compound	symmetry	case	theory	remark	result
BrF3	Cmc21	(001) in-plane biaxial strain of +1%, no out-of-plane cell relaxation	PBE+D3(BJ)	-	⟨dNN⟩ 1.877 Å; shortest F–neighbor distance in the first coordination shell 1.806 Å; longest F–neighbour distance in the first coordination sphere 2.144 Å
FeCoB2	Pmn21	+3.6% shear strain between [001] and [100]	PBE	-	⟨dNN⟩ 1.945 Å; shortest Co–neighbor distance in the first coordination shell 2.076 Å; longest Co–neighbour distance in the first coordination sphere 2.138 Å
NbAs2	C2/m	+3% shear strain between [010] and [100]	LDA	-	⟨dNN⟩ 2.575 Å; shortest Nb–neighbor distance in the first coordination shell 2.628 Å; longest Nb–neighbour distance in the first coordination sphere 3.347 Å
SiO2	C2/c	+1.6% [001] uniaxial strain, lateral dimensions fixed	PBEsol	-	⟨dNN⟩ 1.616 Å; shortest Si–neighbor distance in the first coordination shell 1.612 Å; longest Si–neighbour distance in the first coordination sphere 1.622 Å
CrB-type NdGa	-	(010) in-plane biaxial strain of +2%, no out-of-plane cell relaxation	PBE	-	⟨dNN⟩ 2.955 Å; shortest Ga–neighbor distance in the first coordination shell 2.666 Å; longest Ga–neighbour distance in the first coordination sphere 2.666 Å
MgAg3	Pm-3m	at the lattice parameters of MgPd3	PBEsol	-	⟨dNN⟩ 2.762 Å; average nearest-neighbor distance at the 12-coordinate Ag site 2.762 Å
ordered HgS0.75Se0.25	P3m1	-	r2SCAN	doubtful	⟨dNN⟩ 2.586 Å; cell parameter along the c axis 13.88 Å
beta-NaFeO2-type ZnGeN2	-	strained +4.5% in shear between [001] and [010]	PBEsol	-	⟨dNN⟩ 1.899 Å; shortest N–neighbor distance in the first coordination shell 1.848 Å; longest N–neighbour distance in the first coordination sphere 2.042 Å
CsKY2Cd2N4	I-42m	(001) in-plane biaxial strain of +1.6%, no out-of-plane cell relaxation	PBEsol	-	⟨dNN⟩ 2.459 Å; shortest K–neighbor distance in the first coordination shell 3.155 Å; longest K–neighbour distance in the first coordination sphere 3.230 Å
ScIn3O6	R3	at the lattice parameters of In3GaO6	PBEsol	-	⟨dNN⟩ 2.066 Å; average nearest-neighbor distance at the 6-coordinate Sc site 2.094 Å
Li2GeMoO6	R-3	strained +3% in shear between [11-20] and [1-100]	PBEsol	-	⟨dNN⟩ 1.903 Å; shortest O–neighbor distance in the first coordination shell 1.875 Å; longest O–neighbour distance in the first coordination sphere 1.985 Å
ordered Hg0.5Zn0.5S	P3m1	at the lattice parameters of CdZnS2	PBE	-	⟨dNN⟩ 2.401 Å; average nearest-neighbor distance at the 4-coordinate Hg site 2.543 Å
PbVGe2	P-4m2	at the lattice parameters of PbSiGe2	PBEsol	-	⟨dNN⟩ 2.483 Å; average nearest-neighbor distance at the 4-coordinate V site 2.391 Å
LaCo2Si	R-3m	at the lattice parameters of LaPt2Si	PBEsol	-	⟨dNN⟩ 2.547 Å; average nearest-neighbor distance at the 6-coordinate Co site 2.458 Å
WSiC2	P3m1	strained +2.25% in shear between [11-20] and [0001]	PBEsol	-	⟨dNN⟩ 1.940 Å; shortest C–neighbor distance in the first coordination shell 1.887 Å; longest C–neighbour distance in the first coordination sphere 2.098 Å
Ti4CrMoN6	C2/m	+3.6% uniaxial strain along [100], other dimensions held	PBEsol	-	⟨dNN⟩ 2.091 Å; shortest Mo–neighbor distance in the first coordination shell 2.152 Å; longest Mo–neighbour distance in the first coordination sphere 2.222 Å